Formula  Method  Remark  Result
TaPt3/InGaAs2(001) contact  r2SCAN with HSE06 band edges  this method failed its lab check  electron barrier -0.02 eV; hole barrier 0.54 eV
Ta2AlC/4H-SiC(000-1) contact  r2SCAN with HSE06 band edges  this method failed its lab check  electron barrier 0.16 eV; hole barrier 2.98 eV
TiP/AlN(0001) contact  r2SCAN with HSE06 band edges  this method failed its lab check  electron barrier 2.76 eV; hole barrier 2.84 eV
TiO2-terminated SrTiO3(001) with an In(101) overlayer  r2SCAN+rVV10 with HSE06 band edges  -  electron barrier 0.13 eV